{"formula": "MoCrB4", "sg": "P6/mmm", "case": "+2.25% uniaxial strain along [1-100]", "xc": "rSCAN", "average DOS within approximately ±0.4 eV of the Fermi level [states/eV per atom]": 0.280, "largest local magnetic moment (spin contribution) [μ_B]": 2.454}
{"formula": "chromium(III) nitride", "sg": "I4/mmm, No. 139", "case": "-1.2% biaxial strain in the (100) plane", "xc": "GGA-PBEsol", "remark": "doubtful", "average DOS within approximately ±0.4 eV of the Fermi level [states/eV per atom]": 0.643}
{"formula": "Ta2Nb2VMoN6", "sg": "P-6, No. 174", "xc": "GGA-PBE", "average DOS within approximately ±0.4 eV of the Fermi level [states/eV per atom]": 0.356}
{"formula": "NbW2Mo", "sg": "Pm, No. 6", "xc": "GGA-PBEsol", "average DOS within approximately ±0.4 eV of the Fermi level [states/eV per atom]": 0.446, "energy relative to the ordered P2/m structure [meV per atom]": 0.712}
{"formula": "LiFeAs", "sg": "P4/nmm", "xc": "GGA-PBE", "average DOS within approximately ±0.4 eV of the Fermi level [states/eV per atom]": 0.629, "largest local magnetic moment (spin contribution) [μ_B]": 0.422}
{"formula": "CuAl2-type chromium diantimonide", "case": "spins alternating (001) planes", "xc": "MS2", "average DOS within approximately ±0.4 eV of the Fermi level [states/eV per atom]": 0.734, "largest local magnetic moment (spin contribution) [μ_B]": 3.387, "experimental value": "CrSb2 (marcasite/loellingite type, Pnnm): ordered moment 1.94 μB (for Cr, 4 K, neutron diffraction)"}
{"formula": "Nb2Mo2S5Se3", "sg": "P3m1", "case": "+1.6% biaxial strain in the (0001) plane", "xc": "r²SCAN+D3(BJ)", "remark": "doubtful", "average DOS within approximately ±0.4 eV of the Fermi level [states/eV per atom]": 0.365}
{"formula": "ZrTi3Ge4Si4", "sg": "C2", "xc": "SCAN", "average DOS within approximately ±0.4 eV of the Fermi level [states/eV per atom]": 0.347}
{"formula": "SbVSe4", "sg": "P63/mmc, No. 194", "case": "-3.6% biaxial strain in the (0001) plane", "xc": "PBE+D3(BJ)", "average DOS within approximately ±0.4 eV of the Fermi level [states/eV per atom]": 0.594, "spin polarization near the Fermi level [%]": 16.14, "largest local magnetic moment (spin contribution) [μ_B]": 0.827, "E_strained − E_unstrained [meV per atom]": 15.48, "average of the two in-plane principal stresses (tension taken as positive) [GPa]": -3.101}
{"formula": "ZrTi2N3", "sg": "C2/m", "case": "Immm order", "xc": "LAK", "average DOS within approximately ±0.4 eV of the Fermi level [states/eV per atom]": 0.417}
{"formula": "ZrNbN2", "sg": "Amm2", "xc": "rev-vdW-DF2", "average DOS within approximately ±0.4 eV of the Fermi level [states/eV per atom]": 0.388}
{"formula": "manganese disulphide", "sg": "Pa-3, No. 205", "xc": "LAK", "average DOS within approximately ±0.4 eV of the Fermi level [states/eV per atom]": 0.293, "spin polarization near the Fermi level [%]": -97.63, "largest local magnetic moment (spin contribution) [μ_B]": 1.188, "experimental value": "MnS2 (pyrite, Pa-3): ordered moment 5 μB (for Mn)"}
{"formula": "In3B3N5As", "sg": "P3m1", "xc": "LDA", "average DOS within approximately ±0.4 eV of the Fermi level [states/eV per atom]": 0.174}
{"formula": "HfTiVN3", "sg": "P-3m1, No. 164", "case": "on the lattice of HfTiNbN3", "xc": "GGA-PBEsol", "average DOS within approximately ±0.4 eV of the Fermi level [states/eV per atom]": 0.582}
{"formula": "Mn2FeTe3", "sg": "R-3c, No. 167", "xc": "GGA-PBEsol", "average DOS within approximately ±0.4 eV of the Fermi level [states/eV per atom]": 1.096, "largest local magnetic moment (spin contribution) [μ_B]": 2.952}
{"formula": "In2Sc4N3Sb3", "sg": "P3m1", "xc": "LDA", "average DOS within approximately ±0.4 eV of the Fermi level [states/eV per atom]": 0.452}
{"formula": "La2ScTl9", "sg": "P-3m1, No. 164", "case": "on the lattice of La2ScIn9", "xc": "GGA-PBEsol", "average DOS within approximately ±0.4 eV of the Fermi level [states/eV per atom]": 0.475}
{"formula": "SrLa2Cu2O6", "sg": "I4/mmm, No. 139", "case": "-3% uniaxial strain along [100], other dimensions held", "xc": "revPBE", "average DOS within approximately ±0.4 eV of the Fermi level [states/eV per atom]": 0.157}
{"formula": "ordered Ta0.5Nb0.5N", "sg": "Pmm2, No. 25", "xc": "TPSS", "average DOS within approximately ±0.4 eV of the Fermi level [states/eV per atom]": 0.079}
{"formula": "Sc4Ir7Co", "sg": "C2/m, No. 12", "case": "+2.4% uniaxial strain along [001]", "xc": "GGA-PBE", "average DOS within approximately ±0.4 eV of the Fermi level [states/eV per atom]": 0.861}
{"formula": "HfTi6N7", "sg": "C2/m", "case": "-1.6% uniaxial strain along [001]", "xc": "GGA-PBE", "average DOS within approximately ±0.4 eV of the Fermi level [states/eV per atom]": 0.409, "E_strained − E_unstrained [meV per atom]": 3.266, "uniaxial stress σ (positive in tension) [GPa]": -6.298}
{"formula": "Nb2WMoS8", "sg": "Pmm2, No. 25", "case": "+3% uniaxial strain along [100]", "xc": "revTPSS", "remark": "doubtful", "average DOS within approximately ±0.4 eV of the Fermi level [states/eV per atom]": 0.431}
{"formula": "TiNb3Ru8", "sg": "P-4m2, No. 115", "case": "on the lattice of TiNb3Co8", "xc": "GGA-PBE", "average DOS within approximately ±0.4 eV of the Fermi level [states/eV per atom]": 0.922}
{"formula": "CeC3O6H3", "sg": "R3m, No. 160", "case": "+1% biaxial strain in the (0001) plane", "xc": "r²SCAN", "average DOS within approximately ±0.4 eV of the Fermi level [states/eV per atom]": 0.220, "spin polarization near the Fermi level [%]": 100, "largest local magnetic moment (spin contribution) [μ_B]": 0.965}